First-principles data

trigonal OZr$_{2}$ (space group P$\bar{3}$m1) | r²SCAN | principal component of the electric field gradient at the zirconium site: 1.31 ×10²¹ V/m² | EFG asymmetry parameter η at the Zr site: 0.00 | Zr quadrupolar coupling magnitude: 5.60 MHz | frequency of the uppermost Zr NQR line: 1.68 MHz | principal component of the electric field gradient at the oxygen site: -1.52 ×10²¹ V/m² | EFG asymmetry parameter η at the O site: 0.00
monoclinic Ca$_{3}$MoO$_{6}$ (space group P2$_{1}$/c) | r²SCAN | principal component of the electric field gradient at the molybdenum site: -2.52 ×10²¹ V/m² | EFG asymmetry parameter η at the Mo site: 0.69 | Mo quadrupolar coupling magnitude: 1.34 MHz | frequency of the uppermost Mo NQR line: 0.373 MHz
triclinic C$_{38}$H$_{38}$O$_{2}$ (space group P$\bar{1}$) | r2SCAN+rVV10 | principal component of the electric field gradient at the oxygen site: 17.1 ×10²¹ V/m² | EFG asymmetry parameter η at the O site: 0.66 | O quadrupolar coupling magnitude: 10.6 MHz | frequency of the uppermost O NQR line: 2.96 MHz
Pr3MnBi5 (space group P63/mcm) | r2SCAN+rVV10 | principal component of the electric field gradient at the manganese site: 0.38 ×10²¹ V/m² | EFG asymmetry parameter η at the Mn site: 0.00 | Mn quadrupolar coupling magnitude: 3.05 MHz | frequency of the uppermost Mn NQR line: 0.916 MHz
trigonal BaF$_{6}$GaLi (space group P312) | r²SCAN | principal component of the electric field gradient at the lithium site: 0.00 ×10²¹ V/m² | principal component of the electric field gradient at the barium site: -9.13 ×10²¹ V/m² | EFG asymmetry parameter η at the Ba site: 0.00 | Ba quadrupolar coupling magnitude: 52.1 MHz | frequency of the uppermost Ba NQR line: 26.0 MHz | principal component of the electric field gradient at the gallium site: -0.23 ×10²¹ V/m²
huntite-type gadolinium iron borate | r2SCAN+U | principal component of the electric field gradient at the gadolinium site: -9.44 ×10²¹ V/m² | EFG asymmetry parameter η at the Gd site: 0.00 | Gd quadrupolar coupling magnitude: 290 MHz | frequency of the uppermost Gd NQR line: 145 MHz | principal component of the electric field gradient at the iron site: -1.66 ×10²¹ V/m² | EFG asymmetry parameter η at the Fe site: 0.07
CaFeO3 (space group Imma) | r2SCAN+U | principal component of the electric field gradient at the calcium site: -2.00 ×10²¹ V/m² | EFG asymmetry parameter η at the Ca site: 0.45 | Ca quadrupolar coupling magnitude: 1.97 MHz | frequency of the uppermost Ca NQR line: 0.413 MHz | principal component of the electric field gradient at the iron site: 0.31 ×10²¹ V/m² | EFG asymmetry parameter η at the Fe site: 0.60
monoclinic Au$_{2}$SnZn (space group P2$_{1}$/m) | r²SCAN | principal component of the electric field gradient at the zinc site: -2.64 ×10²¹ V/m² | EFG asymmetry parameter η at the Zn site: 0.39 | Zn quadrupolar coupling magnitude: 7.80 MHz | frequency of the uppermost Zn NQR line: 2.27 MHz | principal component of the electric field gradient at the tin site: -6.99 ×10²¹ V/m² | EFG asymmetry parameter η at the Sn site: 0.21
MnFe14Ge (space group Cmmm) | r²SCAN | principal component of the electric field gradient at the manganese site: 4.50 ×10²¹ V/m² | EFG asymmetry parameter η at the Mn site: 0.18 | Mn quadrupolar coupling magnitude: 35.9 MHz | frequency of the uppermost Mn NQR line: 10.7 MHz | principal component of the electric field gradient at the germanium site: 1.70 ×10²¹ V/m² | EFG asymmetry parameter η at the Ge site: 0.10
orthorhombic Ag$_{3}$NaO$_{2}$ (space group Ibam) | r²SCAN | principal component of the electric field gradient at the sodium site: -0.63 ×10²¹ V/m² | EFG asymmetry parameter η at the Na site: 0.24 | Na quadrupolar coupling magnitude: 1.59 MHz | frequency of the uppermost Na NQR line: 0.801 MHz | principal component of the electric field gradient at the oxygen site: 3.28 ×10²¹ V/m² | EFG asymmetry parameter η at the O site: 0.96
AgCrMo2O8 (space group P-3m1) | r2SCAN+U | principal component of the electric field gradient at the molybdenum site: 1.34 ×10²¹ V/m² | EFG asymmetry parameter η at the Mo site: 0.03 | Mo quadrupolar coupling magnitude: 0.715 MHz | frequency of the uppermost Mo NQR line: 0.214 MHz
K2Cr2SnS6 (space group C2/m) | r²SCAN | principal component of the electric field gradient at the potassium site: -2.75 ×10²¹ V/m² | EFG asymmetry parameter η at the K site: 0.13 | K quadrupolar coupling magnitude: 4.01 MHz | frequency of the uppermost K NQR line: 2.01 MHz | principal component of the electric field gradient at the chromium site: 0.40 ×10²¹ V/m² | EFG asymmetry parameter η at the Cr site: 0.46
Ti4SnC2Sb (space group P-6m2) | r²SCAN | principal component of the electric field gradient at the tin site: -30.3 ×10²¹ V/m² | EFG asymmetry parameter η at the Sn site: 0.00 | principal component of the electric field gradient at the carbon site: 0.14 ×10²¹ V/m² | EFG asymmetry parameter η at the C site: 0.00 | principal component of the electric field gradient at the antimony site: -25.7 ×10²¹ V/m² | EFG asymmetry parameter η at the Sb site: 0.00
rhombohedral Fe$_{3}$O$_{24}$P$_{6}$Ti (space group R3) | r2SCAN+U | principal component of the electric field gradient at the titanium site: 0.32 ×10²¹ V/m² | EFG asymmetry parameter η at the Ti site: 0.00 | Ti quadrupolar coupling magnitude: 1.92 MHz | frequency of the uppermost Ti NQR line: 0.412 MHz
PrCuS2 (space group P21/c) | r²SCAN | principal component of the electric field gradient at the copper site: 1.81 ×10²¹ V/m² | EFG asymmetry parameter η at the Cu site: 0.38 | Cu quadrupolar coupling magnitude: 9.62 MHz | frequency of the uppermost Cu NQR line: 4.93 MHz
cubic AuBa$_{2}$RhSr$_{6}$ (space group Fm$\bar{3}$m) | r²SCAN | principal component of the electric field gradient at the barium site: 0.00 ×10²¹ V/m² | principal component of the electric field gradient at the strontium site: -7.29 ×10²¹ V/m² | EFG asymmetry parameter η at the Sr site: 0.00 | Sr quadrupolar coupling magnitude: 53.8 MHz | frequency of the uppermost Sr NQR line: 8.97 MHz | principal component of the electric field gradient at the rhodium site: 0.00 ×10²¹ V/m²
rhombohedral AsBi$_{3}$ (space group R3m) | r2SCAN+rVV10 | principal component of the electric field gradient at the arsenic site: -5.11 ×10²¹ V/m² | EFG asymmetry parameter η at the As site: 0.00 | As quadrupolar coupling magnitude: 38.4 MHz | frequency of the uppermost As NQR line: 19.2 MHz
rhombohedral Ba$_{3}$LuS$_{6}$Y (space group R$\bar{3}$c) | r2SCAN+rVV10 | principal component of the electric field gradient at the barium site: 5.12 ×10²¹ V/m² | EFG asymmetry parameter η at the Ba site: 0.49 | Ba quadrupolar coupling magnitude: 29.2 MHz | frequency of the uppermost Ba NQR line: 15.2 MHz | principal component of the electric field gradient at the lutetium site: -5.95 ×10²¹ V/m² | EFG asymmetry parameter η at the Lu site: 0.00
K2Li2CeS4 (space group C2/m) | r²SCAN | principal component of the electric field gradient at the potassium site: -0.59 ×10²¹ V/m² | EFG asymmetry parameter η at the K site: 0.31 | K quadrupolar coupling magnitude: 0.867 MHz | frequency of the uppermost K NQR line: 0.441 MHz | principal component of the electric field gradient at the lithium site: -0.042 ×10²¹ V/m² | EFG asymmetry parameter η at the Li site: 0.57
trigonal NpO$_{6}$YZn (space group P$\bar{3}$1c) | r²SCAN | principal component of the electric field gradient at the yttrium site: -1.84 ×10²¹ V/m² | EFG asymmetry parameter η at the Y site: 0.00 | principal component of the electric field gradient at the zinc site: 1.50 ×10²¹ V/m² | EFG asymmetry parameter η at the Zn site: 0.00 | Zn quadrupolar coupling magnitude: 4.43 MHz | frequency of the uppermost Zn NQR line: 1.33 MHz
tetragonal Ba$_{3}$O$_{5}$Ti (space group I4/mcm) | r²SCAN | principal component of the electric field gradient at the titanium site: -2.34 ×10²¹ V/m² | EFG asymmetry parameter η at the Ti site: 0.00 | Ti quadrupolar coupling magnitude: 14.0 MHz | frequency of the uppermost Ti NQR line: 3.00 MHz
MgNiAl4O8 (space group R3m) | r2SCAN+U | principal component of the electric field gradient at the magnesium site: -0.197 ×10²¹ V/m² | EFG asymmetry parameter η at the Mg site: 0.00 | Mg quadrupolar coupling magnitude: 0.946 MHz | frequency of the uppermost Mg NQR line: 0.284 MHz | principal component of the electric field gradient at the nickel site: -0.031 ×10²¹ V/m² | EFG asymmetry parameter η at the Ni site: 0.00
cubic CLu$_{3}$Tl (space group Pm$\bar{3}$m) | r²SCAN | principal component of the electric field gradient at the lutetium site: -53.4 ×10²¹ V/m² | EFG asymmetry parameter η at the Lu site: 0.00 | Lu quadrupolar coupling magnitude: 4505 MHz | frequency of the uppermost Lu NQR line: 965 MHz | principal component of the electric field gradient at the thallium site: 0.00 ×10²¹ V/m² | principal component of the electric field gradient at the carbon site: 0.00 ×10²¹ V/m²
monoclinic B$_{2}$Na$_{4}$O$_{5}$ (space group C2/c) | r²SCAN | principal component of the electric field gradient at the boron site: 2.61 ×10²¹ V/m² | EFG asymmetry parameter η at the B site: 0.53 | B quadrupolar coupling magnitude: 2.56 MHz | frequency of the uppermost B NQR line: 1.34 MHz